tetragonal VNa$_{3}$O$_{8}$ (space group I-42m); LDA+U (remark: doubtful); hole mass (harmonic mean over directions) 3.479 m_e
monoclinic AlGaS$_{2}$Se (space group Cm); DFT-LDA; hole mass (harmonic mean over directions) 0.921 m_e; shear modulus (Hill average) 24.68 GPa; Young's modulus (Hill average) 61.22 GPa; Poisson's ratio (Hill average) 0.240; longitudinal speed of sound in a polycrystal 4.426 km/s
rhombohedral VAg$_{3}$SSe$_{3}$ (space group R3m); r2SCAN meta-GGA; hole mass (harmonic mean over directions) 0.668 m_e
KAgGa2S4 (space group I-42m); mBEEF (remark: doubtful); hole mass (harmonic mean over directions) 1.921 m_e
Rb3K3OTe2 (space group Fmm2); r2SCAN meta-GGA; hole mass (harmonic mean over directions) 0.758 m_e; highest zone-centre vibration of the computed cell 325.4 cm⁻¹; energy of mixing from Rb6OTe2 and K6OTe2 in the Fm-3m structure 4.180 meV/atom
monoclinic ZrLiCsBr$_{4}$Cl$_{2}$ (space group C2); AM05 (remark: doubtful); hole mass (harmonic mean over directions) 3.954 m_e
trigonal V$_{2}$SnBaO$_{8}$ (space group P-3m1); DFT (PBEsol) (remark: doubtful); hole mass (harmonic mean over directions) 2.031 m_e
monoclinic ScSb$_{3}$Se$_{4}$TeS (space group Pm); r2SCAN+D3(BJ)-ATM; hole mass (harmonic mean over directions) 0.297 m_e; energy of mixing from ScSb3Se4Te2 and ScSb3Se4S2 in the Pm structure 23.35 meV/atom
rhombohedral RbBrF$_{2}$ (space group R-3m); DFT (PBEsol); hole mass (harmonic mean over directions) 2.714 m_e; elastic constant C11 20.73 GPa; elastic constant C12 11.43 GPa; elastic constant C13 12.93 GPa; elastic constant C33 22.93 GPa
orthorhombic ordered Hg$_{0.5}$Zn$_{0.5}$S (space group Pmn2$_{1}$); r2SCAN-L (remark: doubtful); hole mass (harmonic mean over directions) 0.286 m_e
orthorhombic Sc$_{2}$SrO$_{4}$ (space group Ama2); r2SCAN+rVV10; hole mass (harmonic mean over directions) 4.364 m_e
hexagonal AgCsTe (space group P-6m2); DFT (PBEsol); hole mass (harmonic mean over directions) 0.234 m_e; shear modulus (Hill average) 14.76 GPa; Young's modulus (Hill average) 37.45 GPa; elastic constant C11 65.36 GPa; elastic constant C12 30.74 GPa
monoclinic Al$_{2}$In$_{2}$PSb$_{2}$As (space group C2); r2SCAN meta-GGA; hole mass (harmonic mean over directions) 0.186 m_e
trigonal Al$_{4}$Ga$_{2}$P$_{3}$As$_{3}$ (space group P3m1); DFT-LDA; hole mass (harmonic mean over directions) 0.306 m_e
BeGa2Te3Se (space group P1); PBEsol+D3; hole mass (harmonic mean over directions) 0.241 m_e
rhombohedral Pb$_{2}$Sb$_{2}$STe$_{4}$ (space group R3m); TASK; hole mass (harmonic mean over directions) 0.143 m_e
rhombohedral LaH$_{2}$Br (space group R-3m); r2SCAN+D3(BJ); hole mass (harmonic mean over directions) 0.570 m_e
K6F4BrCl (space group C2/m); r2SCAN meta-GGA (remark: doubtful); hole mass (harmonic mean over directions) 1.762 m_e
tetragonal GaNaS$_{2}$ (space group I-42d); DFT (PBEsol); hole mass (harmonic mean over directions) 0.618 m_e; shear modulus (Hill average) 11.32 GPa; Young's modulus (Hill average) 30.72 GPa; elastic constant C11 78.70 GPa; elastic constant C12 29.55 GPa
CsKAuBi (space group Ama2); DFT-LDA (remark: doubtful); hole mass (harmonic mean over directions) 2.744 m_e
Cu2InGaSeS3 (space group Cm); HSE06 hybrid DFT; hole mass (harmonic mean over directions) 0.390 m_e; energy of mixing from Cu2InGaS4 and Cu2InGaSe4 in the I-42m structure 4.150 meV/atom
trigonal GaSc$_{2}$N$_{3}$ (space group P-3m1); GLLB-SC; hole mass (harmonic mean over directions) 0.790 m_e
rhombohedral Sn$_{3}$PtS$_{8}$ (space group R-3m); DFT (PBEsol); hole mass (harmonic mean over directions) 1.211 m_e; shear modulus (Hill average) 28.39 GPa; Young's modulus (Hill average) 69.67 GPa; elastic constant C11 77.91 GPa; elastic constant C12 21.77 GPa
trigonal MgLiKTe$_{2}$ (space group P3m1); LDA+U; hole mass (harmonic mean over directions) 0.574 m_e; shear modulus (Hill average) 15.12 GPa; Young's modulus (Hill average) 38.10 GPa; elastic constant C11 50.26 GPa; elastic constant C12 19.71 GPa
rhombohedral Lu$_{2}$TeH$_{4}$ (space group R-3m); optB86b-vdW+SOC; hole mass (harmonic mean over directions) 0.104 m_e
triclinic CdZn$_{3}$Mg$_{2}$Se$_{6}$ (space group P1); DFT (PBEsol); hole mass (harmonic mean over directions) 0.371 m_e; shear modulus (Hill average) 19.74 GPa; Young's modulus (Hill average) 52.98 GPa; highest zone-centre vibration of the computed cell 285.1 cm⁻¹; energy of mixing from MgZn2Se3 and MgCd2Se3 in the Cmc21 structure 3.115 meV/atom; Poisson's ratio (Hill average) 0.342
monoclinic Zn$_{3}$MgSe$_{2}$Te$_{2}$ (space group C2); PBEsol+D3(BJ); hole mass (harmonic mean over directions) 0.291 m_e
monoclinic BiScO$_{4}$ (space group C2/c); mBEEF; hole mass (harmonic mean over directions) 3.391 m_e
monoclinic Al$_{2}$Na$_{2}$S$_{3}$Te (space group C2); DFT-LDA (remark: doubtful); hole mass (harmonic mean over directions) 0.648 m_e
rhombohedral ZnKSH (space group R-3m); MS0; hole mass (harmonic mean over directions) 0.903 m_e
orthorhombic SnCuLaS$_{3}$ (space group Ama2); DFT (PBEsol); hole mass (harmonic mean over directions) 0.765 m_e; shear modulus (Hill average) 16.65 GPa; Young's modulus (Hill average) 43.29 GPa; Poisson's ratio (Hill average) 0.300; longitudinal speed of sound in a polycrystal 3.392 km/s
monoclinic Ca$_{2}$LiNaAsP (space group Pm), m/n superlattice, m = 2, n = 2; r2SCAN+D3(BJ) (remark: doubtful); hole mass (harmonic mean over directions) 2.428 m_e